Simulation summary

FeOBr (space group P3m1) by r2SCAN+U+rVV10 => site magnetic moment (max.) 3.80 μ_B, μ_0M_s 0.00 T, ferromagnetic stabilization energy relative to the lowest competing magnetic order -87 meV per magnetic atom
CaLaCo2N2 (calcium lanthanum cobalt nitride) (space group P-4m2), double counting: fixed, bands: pbesol, kelvin: 600 by PBEsol+DMFT at 600 K with a fixed double counting, paramagnetic => energy gap from paramagnetic DMFT 0.0 eV, DMFT mass enhancement 1/Z 2.68, DMFT-calculated electronic heat capacity coefficient per f.u. 46.1 mJ/(mol K²), largest long-time local moment (z component, paramagnetic DMFT) 0.90 μ_B, largest DMFT instantaneous local moment m_inst along the spin quantisation axis 1.63 μ_B
Fr-Ra-Sr-Bi compound Fr2RaSrBi2 (space group Pmc2_1) by r2SCAN+rVV10 => volumetric mass density 6.58 g/cm³
Sc2Mn3Ni (space group R-3m) by r2SCAN => volumetric mass density 5.43 g/cm³, decomposition energy ΔEd (compound minus competing phases) 20 meV per atom, cohesive energy of the solid 3.96 eV per atom, DOS at EF 0.89 per eV per atom
Cs4Li2Cu4NiAlF24 (space group P2/m) by r2SCAN+U => calculated band gap 1.53 eV
Y2Te2S (space group C2/c) by r2SCAN+rVV10 => net spin moment 0.00 μB per atom
GaAlO3 (gallium aluminum oxide) (space group Pna2_1) by r2SCAN => net spin moment 0.00 μB per atom
K3CoH6 (potassium cobalt hydride) (space group Fm-3m) by r2SCAN => calculated minimum direct band gap 2.57 eV